Computed values

DD-PBE0 on HSE06 geometries gives an aluminum-for-silicon substitution neighboring a boron-for-silicon substitution (AlSi–BSi) in quartz (silica) [P3_221] (charge -1, spin 1/2, about C1 symmetry) (remark: HSE06, which gave the structure, may spread the hole too far) a combined contribution of all aluminum atoms to the net spin magnetisation of 0.00 electrons, a combined contribution of all boron atoms to the net spin magnetisation of -0.01 electrons, a combined contribution of all oxygen atoms to the net spin magnetisation of 1.02 electrons and a combined contribution of all silicon atoms to the net spin magnetisation of 0.00 electrons.
PBEsol on rescaled r2SCAN geometries predicts that a freestanding (110) thin film (t = 0.76 nm) of copper [Fm-3m] (6 atomic layers, with 5.5 O atoms/nm² adsorbed in an ordered layer on the top face, 300 K, current along [001]) (remark: not checked against measurements) has a ballistic Landauer conductance per width of 6.21 G₀/nm, a conductance per unit cross-section in the ballistic limit of 0.637 ×10¹⁵ S/m², an area-normalized ballistic conductance relative to bulk of 0.570, a conductivity normalised by its bulk value at the same constant τ of 0.277 and a ballistic conductance normalised by that of the bare film for the same transport direction of 0.601.
r2SCAN+rVV10 gives a Pca2_1 Hf0.5Zr0.5O2 (011) slab in vacuum (12 cation layers) (polar axis c, Hf and Zr in alternate planes, with 1 × (OH⁻ added on the positive face and H⁺ added on the negative face) per 37 Å² cell) (remark: not checked against measurements) a mean cation–O bond length for 2-coordinate O on the negatively polarized surface of 2.06 angstrom, a mean atoms-in-molecules (AIM) charge per O atom bonded to 2 cations at the negative (P−) polar face of -1.31 e, a mean cation–O bond length for 3-coordinate O on the negatively polarized surface of 2.12 angstrom, a mean atoms-in-molecules (AIM) charge per O atom bonded to 3 cations at the negative (P−) polar face of -1.31 e, an average M–(μ_2-OH) bond length at the P− surface of 2.21 angstrom and an average Bader charge of OH coordinated to 2 cations on the negatively polarized surface of -0.72 e.
DFT (r2SCAN) gives RuB2-type osmium diboride (r2SCAN structure, axes a < c < b) a ballistic-limit conductance per cross-sectional area, current crossing the (111) plane of 0.470 ×10¹⁵ S/m².
harmonic transition-state theory on rev-vdW-DF2 gives SiHF2(a) → SiHF(a) + F(a) on NiSi(111)-Ni/Si (remark: this method missed its lab check on barriers; the saddle has no imaginary mode on a rigid slab) a log10 kf(200 °C) in s⁻¹ of 6.7, a log10 kf(300 °C) in s⁻¹ of 7.7, a log10 kf(400 °C) in s⁻¹ of 8.3 and a log10(k_rev/s⁻¹) at 300 °C, per site at unit coverages of 4.6.
DFT-PBEsol gives the band of the rock of CH3 bonded to C (mixed with the C-C stretch of CH3 bonded to C; the higher in wavenumber of 2 such; 3 modes per cell) at the reacting site after the step Si-H* + Hf(NEtMe)4 → Si-Hf(NEtMe)3* + HNEtMe on Si(111), with one H on each top Si atom (1.2 nm² cell) (remark: not checked against measurements; the product may have lower forms; rough, from few k-points) a per-cell infrared absorption intensity summed over x and y in the surface plane of 5.5 km/mol.
optB88-vdW//r2SCAN+rVV10 predicts that the reaction [C5H7O2]* + Ru(chd)(CO)3 → [C5H7O2]Ru(chd)(CO)2* + CO (Ru(chd)(CO)3 = tricarbonyl(1,3-cyclohexadiene)ruthenium) at a full inhibitor layer of acetylacetone (enol) (bound by Hacac → C5H7O2* + ½ H2; 3.4 per nm²) on bare TiN(100) (1.78 nm² cell) (remark: not checked against measurements; a structure isn't fully relaxed; from a constrained structure, not a true saddle; its electronic state is in doubt) has an activation energy Ea referenced to the adsorbed state of 5.68 eV.
r2SCAN+rVV10 gives one CO molecule in amorphous silicon oxycarbide with 9% C and no H (modelled as Si42C10O64) (at one cell's lowest site, centred 3.23 Å from the nearest atom of the undisturbed glass, closest contact C to O 3.12 Å, at rest) (remark: the glass is a bond-switching model; for the intact gas, which may also react with the glass) a net AIM charge on the molecule of -0.01 e, a bond length of the molecule of 1.136 angstrom, a maximum displacement magnitude among the glass matrix atoms of 0.09 angstrom and a distortion energy of the glass matrix of 0.00 eV.
HSE06 on r2SCAN geometries predicts that a Ga atom (bonded to 5 O at 1.83 to 2.13 Å) in amorphous form of Ga2O3 (defect-free, quenched sample 1) (remark: such values missed their lab check; a learned potential made the glass) has a ⁷¹Ga quadrupolar coupling constant C_Q of -18.6 MHz.
r2SCAN ΔSCF gives an O atom (of a hydroxyl; neighbours In at 2.24 Å (which has 5 O), In at 2.29 Å (6 O), In at 2.34 Å (6 O); H at 0.974 Å; 0.97 Å from the defect) at interstitial H (charge +1; as a hydroxyl; nearest metals In at 2.6 Å, In at 2.7 Å, In at 2.8 Å, Ga at 3.0 Å and In at 3.2 Å) in amorphous multicomponent oxide with In, Ga and Zn cations in a mole ratio of 10:1:1 (remark: a learned potential made the glass; without the cell's charged background, about 0.2 eV higher per unit of positive charge) an O 1s XPS binding energy shift vs. the mean over O atoms in the defect-free film of 2.32 eV.
B2GP-PLYP-D3(BJ)//ωB97X-D3(BJ) predicts that the gas-phase dissociative ionization e⁻ + ZrCl4(CO) → ZrCl4 + CO⁺ + 2 e⁻ (remark: not checked against measurements) has a thermochemical onset at 0 K of 14.31 eV.
DFT (r2SCAN) predicts that a tin-for-indium substitution (SnIn) in indium nitride (charge +1) has a Sn self-force constant along the softest principal axis of 20.0 eV/Å², an on-site IFC of Sn (intermediate axis) of 20.9 eV/Å² and a largest eigenvalue of the on-site force-constant matrix of Sn of 20.9 eV/Å².
CCSD(T)//PBE0-D3(BJ) predicts that the gas-phase reaction Sb(OMe)3 + H2O → Sb(OH)(OMe)2 + MeOH (remark: not checked against measurements; the barrier from the reactants' complex may be much higher) has a one-step activation enthalpy at 298 K relative to the separated reactants of 40.1 kJ mol⁻¹.
DFT (r2SCAN) gives the metal atom (of those within 4 Å) whose 1s level changes most at interstitial H (charge +1) in amorphous form of In2O3 (remark: such values missed their lab check, which had only other elements; a learned potential made the glass; some sites aren't minima in HSE06; some sites include a lasting rearrangement of the glass) a mean absolute nuclear quadrupole coupling constant C_Q of indium-115 across 16 sites where that atom is indium of 204 MHz, a ¹¹⁵In C_Q magnitude (min. of 16 In sites) of 81 MHz, a ¹¹⁵In C_Q magnitude (max. of 16 In sites) of 285 MHz, a 1σ width of the distribution of indium-115 quadrupolar coupling (C_Q) magnitudes over 16 In sites of 61 MHz, a ¹¹⁵In C_Q magnitude (mean of the 8 sites with 5 O neighbors) of 219 MHz and a ¹¹⁵In C_Q magnitude (mean of the 7 sites with 6 O neighbors) of 185 MHz.
HSE06 (partly with r2SCAN force constants) + T-matrix and Boltzmann transport predicts that a titanium-for-gallium substitution (TiGa) in gallium nitride (charge +1, no free-carrier scattering, 1e20 defects/cm³, averaged over directions) (remark: the same calculation in r2SCAN missed its lab check on dopants that give free carriers; the defect's scattering is probably a little low; from a small supercell, whose images affect the defect strongly) has a lattice thermal conductivity κL at 200 K of 294 W/(m K), a lattice thermal conductivity κL at 400 K of 134 W/(m K) and a lattice thermal conductivity κL at 600 K of 87.9 W/(m K).
hybrid DFT (HSE06) predicts that O_i in a-In-Zn-O (In:Zn = 1:5) (at a site where it rests at charge 0 as a peroxide ion, with O bonded to In at 2.19 Å, Zn at 2.32 Å, and O bonded to Zn at 1.99 Å, Zn at 2.02 Å, In at 2.34 Å) (remark: a learned potential made the glass; not checked against measurements, and a related check on crystals missed; a single hole may be bound too weakly; one site in one model) has a trap depth Ec − Et (−1/−2) of 1.08 eV and a trap level Et − Ev (−1/−2) of 0.96 eV.
HSE06 ΔSCF on r2SCAN+rVV10 geometries predicts that a surface O atom (bonded to H, Ga and In; 0.1 Å below the adsorbate-free surface's top heavy atom) beside reacted hexafluoroacetylacetone (enol) (split into C5HF6O2 (on In and Zn) and H (on O)) on bare amorphous InGaZnO4 substrate (coverage 0.86 per nm²) (remark: its lab check passed, but had no case like this; one small patch, and a learned potential made the glass; other products may be lower) has an O 1s BE (vs. E_vac of the adsorbate-free surface, one-point calibration to experiment) of 538.71 eV and an O 1s CLS relative to the substrate component of 2.66 eV.
DFT-PBEsol predicts that polar orthorhombic (Pca21) Hf0.5Zr0.5O2 with Al on 6.25% of the cation sites, compensating vacancies on 1.56% of the O sites and uncompensated vacancies on 1.56% of the O sites (stress-free, one quasi-random Hf15Zr15Al2O62 cell) (remark: not checked against measurements) has a bulk modulus (Voigt–Reuss–Hill average) of 196 GPa and a shear modulus (Voigt–Reuss–Hill average) of 88 GPa.
r2SCAN+rVV10 gives the reaction GaMe3 → GaMe2* + Me* (GaMe3 = trimethylgallium) at a full inhibitor layer of aniline (bound by aniline → C6H6N* + ½ H2; 2.6 per nm²), less one molecule per cell, on bare Mo(110) (1.54 nm² cell) (remark: not checked against measurements) an E(adsorbed products) − E(separated reactants) of -2.41 eV.
harmonic transition-state theory on rev-vdW-DF2 predicts that the elementary step CHC(ads) → CH(ads) + C(ads) on tetragonal MoSi2(112) with Si termination (remark: this method missed its lab check on barriers; a much lower path may exist) has a log10 kf(200 °C) in s⁻¹ of -8.4, a log10 kf(300 °C) in s⁻¹ of -4.6 and a log10 kf(400 °C) in s⁻¹ of -1.9.
DFT (r2SCAN) predicts that an In atom (bonded to 6 O; to 5 O without the defect; 2.80 Å from the defect) at interstitial H (charge -1; as a hydroxyl; nearest metals In at 2.7 Å, In at 2.8 Å, In at 2.9 Å, In at 3.0 Å and Zn at 3.1 Å) in amorphous multicomponent oxide with In, Ga and Zn cations in a mole ratio of 3:1:1 (remark: such values missed their lab check, which had only other elements; a learned potential made the glass; metals trap two of the electrons, and in HSE06 such forms are almost never as stable as charge +1; includes a lasting rearrangement of the glass; the sign means little, as η is near 1) has a ¹¹⁵In nuclear quadrupole coupling constant (C_Q) of 169 MHz and an electric field gradient asymmetry parameter of 0.94.
harmonic transition-state theory on r2SCAN+rVV10//rev-vdW-DF2 predicts that the surface step N(CH3)2* + N2H4* → HN(CH3)2* + NH2NH* on the Hf/N-terminated (100) face of HfN (remark: the same calculation in rev-vdW-DF2 missed its lab check on barriers; the program warned about an electronic state; a lower minimum lies just before the saddle) has a log10 of the site-normalized forward rate constant in s⁻¹ at unit coverages, 200 °C of 13.0, a log10 of the site-normalized forward rate constant in s⁻¹ at unit coverages, 300 °C of 13.1 and a log10 of the site-normalized forward rate constant in s⁻¹ at unit coverages, 400 °C of 13.1.
hybrid DFT (HSE06) gives a regular Si-Si bond with added H and NH2 near the interface of SiO2 on Si(001) (model 2) (1.9 Å into the Si from interface 1) (remark: one site in one model; a lower structure may be missing; not checked against measurements) a passivation reaction energy (negative if exothermic) exchanging atoms with H2 molecules and N2 molecules (Fermi level at mid-gap of Si) of -0.82 eV and a passivation reaction energy (negative if exothermic) from NH3 (Fermi level at mid-gap of Si) of 0.29 eV.
r2SCAN+rVV10 gives polar orthorhombic (Pca21) ZrO2 with Si on 6.25% of the cation sites, with the dopants filling adjacent cation planes in turn, normal to the polar phase's b axis (stress-free, Zr30Si2O64 cell) a mass per unit volume of 5.866 g/cm3 and an effective polar-mode frequency of 286 cm-1.